Computed values

Task: estimate the DFT (r2SCAN) result for an Ru atom inserted into amorphous HfO$_2$ (+2 charge state, Fermi level at the middle of the gap, averaged over supercells using the most stable site in each) (remark: not checked against measurements; a learned potential made the glass).
Answer: solution energy (against bulk Ru) 2.66 eV and solution energy (against a free Ru atom) -3.61 eV

Task: estimate the DFT (LDA) result for monoclinic HfO$_2$ in P21/c symmetry with an Ce fraction of 6.25% on the cation sites, dopants occupying neighbouring cation planes in turn, the planes normal to c of the polar phase (σ = 0, Hf$_{30}$Ce$_2$O$_{64}$ supercell).
Answer: shortest edge of the pseudocubic cell 5.077 Å, middle edge of the pseudocubic cell 5.165 Å and longest edge of the pseudocubic cell 5.239 Å

Task: estimate the r2SCAN on r2SCAN+rVV10 geometries result for one CO molecule in hydrogenated amorphous SiCN with 39 atomic percent hydrogen (simulated as Si$_{36}$N$_{22}$C$_{28}$H$_{54}$) (at the bottleneck window of one cell, a ring made up of 13 Si, 10 C and 3 N, centered 1.81 Å from the nearest atom of the guest-free glass, shortest contact r(O···H) = 2.27 Å) (remark: not checked against measurements; the glass is a bond-switching model; for the intact gas, which may also react with the glass).
Answer: barrier to permeation (highest point of the easiest path through the glass, relative to the free gas) 0.63 eV and barrier to diffusion (highest point of the easiest path through the glass, relative to the lowest site) 0.72 eV

Q: What does B2GP-PLYP-D3(BJ)//ωB97X-D3(BJ) give for the gas-phase electron-impact dissociative ionization PbCl$_2$ + e⁻ → Cl⁺ + PbCl + 2e⁻ (remark: not checked against measurements)?
A: The thermochemical threshold energy at 0 K is 16.27 eV.

Task: estimate the r2SCAN+rVV10 result for benzene adsorbed on 4H-SiC(0001), with one OH on each top Si atom (adsorbed without dissociation, 1.02/nm²) (remark: an idealized termination).
Answer: deformation energy of the surface 0.02 eV, deformation energy of the adsorbate 0.00 eV, interaction energy of the deformed adsorbate and surface -0.47 eV and nonlocal dispersion term of the adsorption energy -0.30 eV

Task: estimate the B2GP-PLYP-D3(BJ)//ωB97X-D3(BJ) result for the gas-phase dissociation Sr(C5Me5) → Sr + C5Me5 (remark: not checked against measurements).
Answer: bond dissociation energy at 0 K 2.72 eV

Task: estimate the TASK result for Al$_2$O$_3$/GaN(0001) interface with a nearby nitrogen vacancy (d = 3.5 Å from interface 2 into GaN, (000$\bar{1}$) N-face of GaN abutting Al$_2$O$_3$, NN: 4 Ga) (remark: one site in one model; not converged with the cell's size; the same calculation in HSE06 missed its lab check).
Answer: effective correlation energy U (charge +2) -0.24 eV

Q: What does transition-state theory on r2SCAN+rVV10 give for the reaction Si-N + H2S → Si-SH + H-N of one molecule with one Si-N bond in amorphous hydrogenated silicon nitride (SiN:H) with 20 atomic percent hydrogen (simulation cell Si$_{44}$N$_{62}$H$_{26}$) (at one 1.79 Å bond picked for a low transition state, with the attacked Si bonded to 1 H and 3 N, and the leaving N to 1 H and 2 Si at angles of 119° and 126° to the bond) (remark: not checked against measurements; the glass is a bond-switching model; may be several orders of magnitude too high; includes a lasting rearrangement of the glass; no tunnelling or back reaction)?
A: The log10 of the rate per bond in s⁻¹ (in equilibrium with the gas at 1 bar, 25 °C) is -3.0.

Q: What does r2SCAN+rVV10 give for Ga-doped monoclinic ZrO$_2$ (P21/c) with Ga on 6.25% of cation sites and charge-compensating vacancies on 1.56% of O sites (relaxed lattice parameters and positions (zero stress), one Zr$_{30}$Ga$_2$O$_{63}$ SQS, no configurational averaging) (remark: not checked against measurements)?
A: The shortest edge of the pseudocubic cell is 5.138 Å, the middle edge of the pseudocubic cell is 5.183 Å and the longest edge of the pseudocubic cell is 5.318 Å.

Q: What does r2SCAN with semicore states give for an In atom (bonded to 6 O at 2.08 to 2.33 Å) (the higher in coupling of 2 such) in amorphous InGaZnO_x (In/Ga/Zn molar ratio 5/1/6) (quenched sample no. 3, free of defects) (remark: such values missed their lab check, which had only other elements; a learned potential made the glass)?
A: The quadrupole coupling C_Q of ¹¹⁵In is 198 MHz.

Task: estimate the r2SCAN+rVV10 result for a C atom (bonded to 3 H and Si; one of 3 alike) of intact adsorbed SiHMe3 on (2×2)-O/Ru(0001) (0.25 ML, hcp hollow) (adsorbed at a surface density of 0.99 × 10¹⁴ per cm²) (remark: at best metastable, as a reacted form is lower).
Answer: bond length C-H 1.09 Å, bond length C-Si 1.85 Å and height above the adsorbate-free surface's top heavy atom 2.5 Å

Q: What does rev-vdW-DF2 give for CHCHCHCCH* → CHCCHCHC* + H* on Cu(111) (remark: this method missed its lab check)?
A: The activation barrier from the adsorbed reactant is 1.09 eV.

Task: estimate the LC-ωPBE-D3(BJ)/SMD//B3LYP-D4 result for aqueous-phase Si–H hydrolysis by H2O in the SiH(SiH$_3$)$_2$-H cluster model of Si (associative route in pure H₂O, 4 explicit waters in addition to the reactants) (remark: this method missed its lab check).
Answer: Gibbs energy of the reactant complex relative to the separated reactants (25 °C) 23.9 kJ/mol, Gibbs energy of the intermediate relative to the separated reactants (adduct, 25 °C) 120.1 kJ/mol, Gibbs energy of the second transition state relative to the separated reactants (Si-H breaks and 2 H transfers, 25 °C) 121.9 kJ/mol and Gibbs energy of the product complex relative to the separated reactants (25 °C) -24.2 kJ/mol

Q: What does hybrid DFT (HSE06) give for A15 Mo3Pt in Pm-3n (r2SCAN structure) (remark: the lattice has imaginary phonons at 295 K in one or more functionals)?
A: The product ρλ of resistivity and mean free path (constant mean free path) is 9.92 ×10⁻¹⁶ Ω m².

Task: estimate the binary-encounter-Bethe (BEB) theory on Hartree-Fock orbitals with an ωB97M-V threshold result for gaseous SiH3(vinyl) (name: vinylsilane) (remark: not checked against measurements).
Answer: electron-impact ionization rate coefficient (Maxwellian electrons, kT = 2 eV) 1.8e-16 m³/s, electron-impact ionization rate coefficient (Maxwellian electrons, kT = 3 eV) 1.7e-15 m³/s, electron-impact ionization rate coefficient (Maxwellian electrons, kT = 5 eV) 1.2e-14 m³/s and electron-impact ionization rate coefficient (Maxwellian electrons, kT = 10 eV) 6.3e-14 m³/s

Task: estimate the ωB97M-V/SMD//B3LYP-D4 with 12 explicit outer waters and a learned potential's vibrations result for the aqueous conversion of [Sr(H3SiO4)(H2O)6]⁺ (dodecahedral, singlet, ligand bound by 1 O and 1 OH, protonated at O ×2 and coordinated O) to [Sr(H3SiO4)(H2O)7]⁺ (dodecahedral, singlet, ligand bound by 1 O, protonated at O ×3) (balanced by liquid water; ligand, in any protonation state: silicate) (remark: not checked against measurements; unsure by about 10 kJ/mol).
Answer: standard Gibbs energy change at 25 °C 10.0 kJ/mol

Q: What does r2SCAN + Boltzmann transport give for LaNi$_2$Si in R$\bar{3}$m (remark: this method missed its lab check)?
A: The phonon-limited resistivity at 673 K (along a) is 30.3 μΩ cm, the phonon-limited resistivity at 673 K (along c) is 115 μΩ cm and the phonon-limited resistivity at 673 K (averaged over directions) is 40.2 μΩ cm.

Task: estimate the self-consistent HSE06 on r2SCAN+rVV10 geometries result for a wurtzite AlN(0001) thin-film capacitor with its top and bottom Pd(111) electrodes shorted together (film thickness 8 cation planes, face-centered cubic palladium strained in-plane to match the film, atomically sharp interfaces, single-domain state) (remark: the same calculation in HSE06 missed its lab check; a hybrid is unreliable in the metal).
Answer: electron barrier (interface that the polarization points away from) 3.94 eV, electron barrier (interface that the polarization points toward) 3.50 eV, hole barrier (interface that the polarization points away from) 1.72 eV and hole barrier (interface that the polarization points toward) 2.16 eV

Task: estimate the r2SCAN ΔSCF on r2SCAN+rVV10 geometries result for a surface N atom (bonded to 2 H and Si, and to Ta of the adsorbate; donating 2 H bonds to N; level with the adsorbate-free surface's top heavy atom) beside intact adsorbed TaF5 on β-Si3N4(0001) with 6.0 NH2 and 6.0 NH per nm² (coverage 0.67 per nm²) (remark: its lab check passed, but had no case like this).
Answer: core-level N 1s binding energy (from the vacuum level of the adsorbate-free surface, calibrated to one measured line) 402.93 eV, core-level N 1s binding-energy shift (relative to the substrate's own line) 2.51 eV, initial-state part of the N 1s shift (relative to the substrate's own line) 1.82 eV and final-state (screening) part of the N 1s shift (relative to the substrate's own line) 0.69 eV

Q: What does r2SCAN-D4//ωB97X-D3(BJ) give for the electron-induced dipolar dissociation of gaseous FeF$_2$(CO) into F⁻ and FeF(CO)⁺ (remark: not checked against measurements)?
A: The thermochemical threshold energy at 0 K is 9.72 eV.

Task: estimate the LAK on r2SCAN geometries result for a Ga atom (with a share of the trapped electrons; neighbours O at 1.93, 1.94, 2.07 and 2.31 Å; nearest metal Ga at 2.49 Å; 4.91 Å from the defect) at an O vacancy holding one H (charge -1; as H on metal; the missing O was bonded to 2 Ga and 1 Zn; nearest metals Ga at 1.9 Å, Zn at 2.1 Å, Ga at 2.7 Å, Ga at 3.1 Å and Zn at 3.4 Å) in amorphous InGaZnO4 (remark: such values missed their lab check; a learned potential made the glass; it may ionize in a larger cell; metals trap two of the electrons, and in HSE06 such forms are almost never as stable as charge +1; the sign means little, as η is near 1).
Answer: quadrupole coupling C_Q of ⁷¹Ga -18.3 MHz and field-gradient asymmetry η 0.96

Q: What does r2SCAN+rVV10 give for a 3-monolayer-thick MoS$_2$ film stacked AbA/BcB/CbC from bottom to top (site order: bottom to top, uppercase = anion) (remark: not checked against measurements)?
A: The share of the conduction band minimum on layer 2 from the bottom is 0.00 % and the share of the conduction band minimum on layer 3 from the bottom is 0.00 %.

Task: estimate the hybrid DFT (HSE06) result for CaPdIn4 in Cmcm (r2SCAN structure, axes a < c < b).
Answer: ballistic conductance per area (across the (001) plane) 0.442 ×10¹⁵ S/m², ballistic conductance per area (across the (100) plane) 0.526 ×10¹⁵ S/m², ballistic conductance per area (across the (010) plane) 0.389 ×10¹⁵ S/m², ballistic conductance per area (across the (110) plane) 0.523 ×10¹⁵ S/m², ballistic conductance per area (across the (101) plane) 0.505 ×10¹⁵ S/m² and ballistic conductance per area (across the (011) plane) 0.448 ×10¹⁵ S/m²

Q: What does r2SCAN+rVV10//rev-vdW-DF2 give for HCl_ads → Cl_ads + H_ads on the (111) surface of iridium (remark: not checked against measurements)?
A: The reaction energy (each species adsorbed separately) is -1.36 eV.